{"compound": "TaIrCo", "space_group": "P6₃/mmc", "method": "PET-OMat-S (machine-learned potential)", "ΔHf [eV atom⁻¹]": -0.47}